| compound | space group | method | Sr–neighbour distance averaged over the 10 closest atoms [angstrom] |
|---|---|---|---|
| BaSr3O8 | Immm | r2SCAN | 2.640 |